Computed values

LiCuS2 (space group Pnnm) (-4.5% biaxial strain in the (010) plane, other dimensions held) was studied in PET-OMAD-S+D3(BJ) (machine-learned potential), where its strain-induced change in total energy equals 29.99 meV per atom and its half-trace of the in-plane stress tensor (compression negative) equals -8.045 GPa. Within PBEsol, IrCoGe (space group P63/mmc) (at 3 GPa) is found to have a relative volume change of -1.103 %. Within PBE, KYHf2O6 (space group P4/mmm) is found to have a ΔHf of -3.20 eV atom⁻¹. Within r2SCAN, MoNi2Si6 (space group No. 164) (under 5 GPa) is found to have a density of states N(E) averaged over approximately EF ± 0.2 eV of 0.246 states/eV per atom. An atomically thin sheet of Bi3O4 was studied in PBE, where its density of states N(E) averaged over approximately EF ± 0.2 eV equals 0.167 states/eV per atom. wurtzite AlN (space group No. 186) (uniaxial strain ∥ [0001]: +2%, transverse dimensions constant) was studied in MEAM (force field), where its strain-induced change in total energy equals 4.583 meV per atom and its σ_uniaxial (tensile > 0) equals 6.973 GPa. HfZrTi2Si4 (space group No. 47) was studied in r2SCAN, where its longest center-to-vertex distance in the Hf coordination polyhedron equals 2.931 Å. Within PET-OMat-S (machine-learned potential), PtCoPd6 (space group No. 166) is found to have a lowest optical phonon frequency at Γ (imaginary shown as negative) of 59.98 cm-1.